DFT results

At the DFT (r2SCAN) level, Cu₂Al₅ in C2/c shows a volume-normalised absorption cross-section of a small spherical particle in water over 400–700 nm of 6.0 μm²/μm³ and a volume-normalised absorption cross-section of a small spherical particle in water over 700–1350 nm of 2.2 μm²/μm³.

At the DFT (r2SCAN) level, RhPdAuSn in Pmmm shows a volume-normalised absorption cross-section of a small spherical particle in water over 400–700 nm of 15 μm²/μm³ and a volume-normalised absorption cross-section of a small spherical particle in water over 700–1350 nm of 4.0 μm²/μm³.

At the r2SCAN+rVV10 level, BaY₂Se₃ in P-3m1 shows a volume-normalised absorption cross-section of a small spherical particle in water over 400–700 nm of 24 μm²/μm³ and a volume-normalised absorption cross-section of a small spherical particle in water over 700–1350 nm of 25 μm²/μm³.

At the r2SCAN+rVV10 level, FrNbTe₃ in P6₃mc shows a volume-normalised absorption cross-section of a small spherical particle in water over 400–700 nm of 15 μm²/μm³ and a volume-normalised absorption cross-section of a small spherical particle in water over 700–1350 nm of 7.7 μm²/μm³.

According to DFT (r2SCAN), TaFe in Pm-3m has a volume-normalised absorption cross-section of a small spherical particle in water over 400–700 nm of 10 μm²/μm³ and a volume-normalised absorption cross-section of a small spherical particle in water over 700–1350 nm of 5.0 μm²/μm³.

At the DFT (r2SCAN) level, Ba₂SrMg₉ in R-3m shows a volume-normalised absorption cross-section of a small spherical particle in water over 400–700 nm of 22 μm²/μm³ and a volume-normalised absorption cross-section of a small spherical particle in water over 700–1350 nm of 5.0 μm²/μm³.

According to r2SCAN+rVV10, Fr3Sn2Br9 in P-3m1 has a volume-normalised absorption cross-section of a small spherical particle in water over 400–700 nm of 3.6 μm²/μm³ and a volume-normalised absorption cross-section of a small spherical particle in water over 700–1350 nm of 9.8 μm²/μm³.

According to DFT (r2SCAN), LuRhSn in P-62m has a volume-normalised absorption cross-section of a small spherical particle in water over 400–700 nm of 12 μm²/μm³ and a volume-normalised absorption cross-section of a small spherical particle in water over 700–1350 nm of 6.4 μm²/μm³.

According to DFT (r2SCAN), Ni3PdZn4 in R-3m has a volume-normalised absorption cross-section of a small spherical particle in water over 400–700 nm of 24 μm²/μm³ and a volume-normalised absorption cross-section of a small spherical particle in water over 700–1350 nm of 6.1 μm²/μm³.

At the DFT (r2SCAN) level, La2Ni3AuAs4 in P-4m2 shows a volume-normalised absorption cross-section of a small spherical particle in water over 400–700 nm of 16 μm²/μm³ and a volume-normalised absorption cross-section of a small spherical particle in water over 700–1350 nm of 6.8 μm²/μm³.

At the r2SCAN+rVV10 level, Ni3Se4 in R-3m shows a volume-normalised absorption cross-section of a small spherical particle in water over 400–700 nm of 24 μm²/μm³ and a volume-normalised absorption cross-section of a small spherical particle in water over 700–1350 nm of 3.8 μm²/μm³.

At the DFT (r2SCAN) level, ScNi₅ in P6/mmm shows a volume-normalised absorption cross-section of a small spherical particle in water over 400–700 nm of 15 μm²/μm³ and a volume-normalised absorption cross-section of a small spherical particle in water over 700–1350 nm of 4.1 μm²/μm³.

According to DFT (r2SCAN), CaMgAuZn in F-43m has a volume-normalised absorption cross-section of a small spherical particle in water over 400–700 nm of 40 μm²/μm³ and a volume-normalised absorption cross-section of a small spherical particle in water over 700–1350 nm of 1.5 μm²/μm³.

According to DFT (r2SCAN), Ni4RhAl5 in P4/mmm has a volume-normalised absorption cross-section of a small spherical particle in water over 400–700 nm of 22 μm²/μm³ and a volume-normalised absorption cross-section of a small spherical particle in water over 700–1350 nm of 7.6 μm²/μm³.

According to r2SCAN+rVV10, TiSnS₂ in P3m1 has a volume-normalised absorption cross-section of a small spherical particle in water over 400–700 nm of 22 μm²/μm³ and a volume-normalised absorption cross-section of a small spherical particle in water over 700–1350 nm of 6.9 μm²/μm³.

At the r2SCAN+rVV10 level, Ba₈PdPt₃ in R-3m shows a volume-normalised absorption cross-section of a small spherical particle in water over 400–700 nm of 32 μm²/μm³ and a volume-normalised absorption cross-section of a small spherical particle in water over 700–1350 nm of 12 μm²/μm³.

At the DFT (r2SCAN) level, RbNaTl4 in P6/mmm shows a volume-normalised absorption cross-section of a small spherical particle in water over 400–700 nm of 25 μm²/μm³ and a volume-normalised absorption cross-section of a small spherical particle in water over 700–1350 nm of 3.4 μm²/μm³.

At the DFT (r2SCAN) level, La₂Pt₉In in Cmmm shows a volume-normalised absorption cross-section of a small spherical particle in water over 400–700 nm of 15 μm²/μm³ and a volume-normalised absorption cross-section of a small spherical particle in water over 700–1350 nm of 3.8 μm²/μm³.

At the DFT (r2SCAN) level, YMo₂Ga₂ in I4/mmm shows a volume-normalised absorption cross-section of a small spherical particle in water over 400–700 nm of 10 μm²/μm³ and a volume-normalised absorption cross-section of a small spherical particle in water over 700–1350 nm of 4.1 μm²/μm³.

At the DFT (r2SCAN) level, La₃Rh₇Zn₂ in R-3m shows a volume-normalised absorption cross-section of a small spherical particle in water over 400–700 nm of 13 μm²/μm³ and a volume-normalised absorption cross-section of a small spherical particle in water over 700–1350 nm of 3.5 μm²/μm³.

According to DFT (r2SCAN), CaNi2Zn3 in P6/mmm has a volume-normalised absorption cross-section of a small spherical particle in water over 400–700 nm of 16 μm²/μm³ and a volume-normalised absorption cross-section of a small spherical particle in water over 700–1350 nm of 6.7 μm²/μm³.

According to DFT (r2SCAN), Rh₃GaB in P6₃/mmc has a volume-normalised absorption cross-section of a small spherical particle in water over 400–700 nm of 17 μm²/μm³ and a volume-normalised absorption cross-section of a small spherical particle in water over 700–1350 nm of 4.4 μm²/μm³.

According to DFT (r2SCAN), Sc₃RuSi₃ in C2/m has a volume-normalised absorption cross-section of a small spherical particle in water over 400–700 nm of 13 μm²/μm³ and a volume-normalised absorption cross-section of a small spherical particle in water over 700–1350 nm of 7.1 μm²/μm³.

According to DFT (r2SCAN), Li₃La₃InSi₂ in P-62m has a volume-normalised absorption cross-section of a small spherical particle in water over 400–700 nm of 16 μm²/μm³ and a volume-normalised absorption cross-section of a small spherical particle in water over 700–1350 nm of 4.6 μm²/μm³.

At the DFT (r2SCAN) level, LaRh3Ga2 in P6/mmm shows a volume-normalised absorption cross-section of a small spherical particle in water over 400–700 nm of 20 μm²/μm³ and a volume-normalised absorption cross-section of a small spherical particle in water over 700–1350 nm of 4.6 μm²/μm³.

At the DFT (r2SCAN) level, Ba₂Al₇Si in P-4m2 shows a volume-normalised absorption cross-section of a small spherical particle in water over 400–700 nm of 10 μm²/μm³ and a volume-normalised absorption cross-section of a small spherical particle in water over 700–1350 nm of 4.4 μm²/μm³.

At the DFT (r2SCAN) level, BaMgCu in P-62m shows a volume-normalised absorption cross-section of a small spherical particle in water over 400–700 nm of 32 μm²/μm³ and a volume-normalised absorption cross-section of a small spherical particle in water over 700–1350 nm of 6.2 μm²/μm³.

At the DFT (r2SCAN) level, Sr2IrPtN in P4/mmm shows a volume-normalised absorption cross-section of a small spherical particle in water over 400–700 nm of 21 μm²/μm³ and a volume-normalised absorption cross-section of a small spherical particle in water over 700–1350 nm of 5.4 μm²/μm³.

At the DFT (r2SCAN) level, GaZr₆N₄ in Cmcm shows a volume-normalised absorption cross-section of a small spherical particle in water over 400–700 nm of 19 μm²/μm³ and a volume-normalised absorption cross-section of a small spherical particle in water over 700–1350 nm of 5.1 μm²/μm³.

At the DFT (r2SCAN) level, Ti₂Pd₉In in P4/mmm shows a volume-normalised absorption cross-section of a small spherical particle in water over 400–700 nm of 9.1 μm²/μm³ and a volume-normalised absorption cross-section of a small spherical particle in water over 700–1350 nm of 2.2 μm²/μm³.

At the DFT (r2SCAN) level, Ca₅RhAg₄ in P4/mmm shows a volume-normalised absorption cross-section of a small spherical particle in water over 400–700 nm of 46 μm²/μm³ and a volume-normalised absorption cross-section of a small spherical particle in water over 700–1350 nm of 5.3 μm²/μm³.

At the DFT (r2SCAN) level, HfZr₂AuN in P4/mmm shows a volume-normalised absorption cross-section of a small spherical particle in water over 400–700 nm of 13 μm²/μm³ and a volume-normalised absorption cross-section of a small spherical particle in water over 700–1350 nm of 5.2 μm²/μm³.